Simulation summary

amorphous InGaZnO4 (a-InGaZnO4), In atom (bonded to 6 O; 3.56 Å from the defect) at interstitial H (charge -1; as a hydroxyl; nearest metals Ga at 2.4 Å, Zn at 2.7 Å, In at 2.7 Å, Ga at 2.9 Å and Ga at 3.0 Å)
functional: r2SCAN meta-GGA
remark: such values missed their lab check, which had only other elements; a learned potential made the glass; metals trap two of the electrons, and in HSE06 such forms are almost never as stable as charge +1; includes a lasting rearrangement of the glass
¹¹⁵In quadrupole coupling C_Q (eQV_zz/h): 264 MHz
EFG asymmetry parameter η: 0.73